Q: What does r2SCAN meta-GGA give for La2Au intermetallic (Fm-3m)?
A: The E_f is -0.46 eV/atom.

Q: What does r2SCAN+SOC give for HfMoN (P4/nmm)?
A: The E_f is -1.27 eV/atom.

Q: What does PET-OMat-S+D3(BJ) (machine-learned potential) give for CdZn5S6 (cadmium zinc sulfide) (R3m)?
A: The E_f is -0.83 eV/atom.

Q: What does HSE06+D3(BJ) give for HfSnTe3S (P-1) (remark: doubtful: it includes the strain energy of another functional's geometry)?
A: The E_f is -0.65 eV/atom.

Q: What does WC give for tetragonal LaVO4 (I41/amd) (remark: doubtful: it includes the strain energy of another functional's geometry)?
A: The E_f is -3.04 eV/atom.

Task: estimate the PET-OMAD-S (machine-learned potential) result for ordered Cs1.5K0.5Te (P-4m2).
Answer: E_f -1.01 eV/atom

Q: What does WC give for Mo2Mn3Si (molybdenum manganese silicide) (R-3m) (remark: doubtful: it includes the strain energy of another functional's geometry)?
A: The E_f is -0.27 eV/atom.

Task: estimate the GAM result for ordered In0.8Al0.2Sb (I-4m2).
Answer: E_f 0.04 eV/atom